compound	symmetry	system	theory	remark	result
alpha-gallium oxide	-	Mg interstitial (Mg_i), defects of charge +2 at 1×10²⁰ cm⁻³, 300 K, single-mode relaxation time approximation, no scattering by free electrons or holes	r2SCAN + T-matrix and Boltzmann transport	this method missed its lab check on dopants that give free carriers; the defect's scattering is probably a little low	frequency below which phonons carry 50% of the heat 2.3 THz; phonon mean free path (MFP) at which cumulative κ reaches 50% of the total 71 nm
polar Pca2₁ orthorhombic ZrO2	-	(101) thin film, -3% biaxial misfit strain, collective polarization reversal with O²⁻ moving across the cation layers, via space group Pbcm	GGA-PBEsol	the same calculation in r2SCAN+rVV10 missed its lab check; real films switch at far lower fields	E_c,int from the path's maximum slope, forward direction 11.5 MV/cm; intrinsic coercive field from the maximum slope of the switching path, backward 11.5 MV/cm
β-silicon nitride	P6_3/m, hexagonal	Al at the Si position next to Ti at the Si position (AlSi–TiSi), charge 0, spin 1/2, about C1 symmetry, nucleus: Ti with 4 N at 1.83 to 1.89 Å, part of the defect, 4.48 Å from the atom with the most spin	HSE	-	N↑ − N↓ in the atom's Voronoi cell -0.001 electrons; d-orbital spin population in the atom's PAW sphere -0.001 electrons
Zn on Hf's site near the interface of amorphous HfO2 on amorphous InGa3Zn2O8	-	0.9 Å into the amorphous HfO2 from interface 2, at a site bonded to 6 O	HSE	one site in one model; involves a charge at which the stack's own anions bond to each other; this method missed its lab check	effective correlation energy U_eff at charge state -1 -0.73 eV